VPt3Se8 (P-3m1), sheet, 1 layer by LDA -> mean density of states in a window of roughly ±0.2 eV centred on E_F 0.312 states/eV per atom, degree of spin polarisation around E_F 79.94 %, largest atomic spin magnetic moment 1.205 μB
Ti₅Te₄ (I4/m, tetragonal), (001) surface plane, 5.6 Å film by PBE -> mean density of states in a window of roughly ±0.2 eV centred on E_F 1.004 states/eV per atom
Fe₂Ni (P3̄m1, trigonal) by PW91 -> mean density of states in a window of roughly ±0.2 eV centred on E_F 1.178 states/eV per atom, ⟨v_F⟩ 2.837 10⁵ m/s, degree of spin polarisation around E_F -40.63 %, largest atomic spin magnetic moment 2.371 μB
PtAl₄ (I4/m, tetragonal), (110) surface plane, 13.1 Å film by PBE -> mean density of states in a window of roughly ±0.2 eV centred on E_F 0.394 states/eV per atom
PdPtSi₂ (Pmn2₁, orthorhombic) by r²SCAN -> mean density of states in a window of roughly ±0.2 eV centred on E_F 0.254 states/eV per atom
TaS₂ (R3̄m, rhombohedral), isolated sheet, 2 layers by PBE+D3(BJ) -> mean density of states in a window of roughly ±0.2 eV centred on E_F 0.482 states/eV per atom
Zr₂Si (I4/mcm, tetragonal), (101) surface plane, 6.2 Å film by AM05 -> mean density of states in a window of roughly ±0.2 eV centred on E_F 1.020 states/eV per atom
Ni₂InSb (Pmn2₁, orthorhombic), (100) surface plane, 7.6 Å film by RPBE -> mean density of states in a window of roughly ±0.2 eV centred on E_F 0.626 states/eV per atom
alpha-Zr, (0001) surface plane, 5.2 Å film by PBE -> mean density of states in a window of roughly ±0.2 eV centred on E_F 1.737 states/eV per atom
IrAl₃ (Pm3̄m, cubic) by revPBE -> mean density of states in a window of roughly ±0.2 eV centred on E_F 0.268 states/eV per atom, ⟨v_F⟩ 9.083 10⁵ m/s
GaSb (P4/mmm, tetragonal), (110) surface plane, 8.7 Å film by PBE -> mean density of states in a window of roughly ±0.2 eV centred on E_F 0.422 states/eV per atom
CuAu-type MgIn, (110) surface plane, 13.7 Å film by LDA -> mean density of states in a window of roughly ±0.2 eV centred on E_F 0.438 states/eV per atom
Be₂YTaSi₂ (P3̄m1, trigonal) by revPBE -> mean density of states in a window of roughly ±0.2 eV centred on E_F 0.186 states/eV per atom
CaPd₂Si₂ (I4/mmm, tetragonal) by LDA -> mean density of states in a window of roughly ±0.2 eV centred on E_F 0.510 states/eV per atom
CoCu₂ (I4/mmm, tetragonal), (001) surface plane, 5.6 Å film by PBE -> mean density of states in a window of roughly ±0.2 eV centred on E_F 0.877 states/eV per atom, degree of spin polarisation around E_F -59.25 %, largest atomic spin magnetic moment 1.678 μB
In, (111) film, about 10 Å thick, with Pb for the outermost In by LDA (remark: doubtful) -> mean density of states in a window of roughly ±0.2 eV centred on E_F 0.467 states/eV per atom